DFT (r2SCAN) gives tetraindium triselenide (Pnnm, No. 58) (temperature: 600, carriers: electrons, doping: 19) an AMSET n-type PF_best/PF_worst at 600 K and the optimal doping for the best axis of 1.9, a peak n-type ZT at 600 K with an assumed lattice thermal conductivity of 0.30, a conduction-band deformation potential of 2.5 eV and an ε∞ (AMSET input) of 13.0.
DFT (r2SCAN) predicts that ScRhTe (F-43m) (temperature: 600, carriers: electrons, doping: 19) has an AMSET n-type PF_best/PF_worst at 600 K and the optimal doping for the best axis of 1.0, a peak n-type ZT at 600 K with an assumed lattice thermal conductivity of 1.85, a conduction-band deformation potential of 2.1 eV, an ε∞ (AMSET input) of 15.1, a relative permittivity εr (static, AMSET input) of 20.3 and an effective PO phonon energy ħω_PO of 29 meV.
DFT (r2SCAN) gives pyrite-type CdSe2 (Pa-3) (temperature: 600, carriers: electrons, doping: 19) an AMSET n-type PF_best/PF_worst at 600 K and the optimal doping for the best axis of 1.0, a peak n-type ZT at 600 K with an assumed lattice thermal conductivity of 0.65, a conduction-band deformation potential of 2.5 eV and an ε∞ (AMSET input) of 8.9.
DFT (r2SCAN) gives AgCd2GaSe2S2 (Cm, No. 8) (temperature: 600, carriers: electrons, doping: 19) an AMSET n-type PF_best/PF_worst at 600 K and the optimal doping for the best axis of 2.1, a peak n-type ZT at 600 K with an assumed lattice thermal conductivity of 0.17, a conduction-band deformation potential of 3.8 eV and an ε∞ (AMSET input) of 6.9.
DFT (r2SCAN) predicts that LaRhSe3 (Pnma) (temperature: 600, carriers: electrons, doping: 19) has an AMSET n-type PF_best/PF_worst at 600 K and the optimal doping for the best axis of 2.9, a peak n-type ZT at 600 K with an assumed lattice thermal conductivity of 1.01, a conduction-band deformation potential of 1.0 eV and an ε∞ (AMSET input) of 16.7.
DFT (r2SCAN) predicts that Sc2SeS2 (Immm, No. 71) (temperature: 600, carriers: electrons, doping: 19) has an AMSET n-type PF_best/PF_worst at 600 K and the optimal doping for the best axis of 1.9, a peak n-type ZT at 600 K with an assumed lattice thermal conductivity of 0.44, a conduction-band deformation potential of 3.2 eV, an ε∞ (AMSET input) of 7.6, a relative permittivity εr (static, AMSET input) of 18.4 and an effective PO phonon energy ħω_PO of 43 meV.
DFT (r2SCAN) gives sulvanite-type copper vanadium telluride (temperature: 600, carriers: electrons, doping: 19) an AMSET n-type PF_best/PF_worst at 600 K and the optimal doping for the best axis of 1.0, a peak n-type ZT at 600 K with an assumed lattice thermal conductivity of 1.39, a conduction-band deformation potential of 1.2 eV and an ε∞ (AMSET input) of 10.7.
DFT (r2SCAN) gives Cu2CdSiTe2Se2 (Fmm2, No. 42) (temperature: 600, carriers: electrons, doping: 19) an AMSET n-type PF_best/PF_worst at 600 K and the optimal doping for the best axis of 1.7, a peak n-type ZT at 600 K with an assumed lattice thermal conductivity of 0.50, a conduction-band deformation potential of 4.6 eV, an ε∞ (AMSET input) of 9.8, a relative permittivity εr (static, AMSET input) of 12.3 and an effective PO phonon energy ħω_PO of 20 meV.
DFT (r2SCAN) gives K2ThS3 (C2/m) (temperature: 600, carriers: electrons, doping: 19) an AMSET n-type PF_best/PF_worst at 600 K and the optimal doping for the best axis of 1.3, a peak n-type ZT at 600 K with an assumed lattice thermal conductivity of 0.16, a conduction-band deformation potential of 2.9 eV and an ε∞ (AMSET input) of 4.1.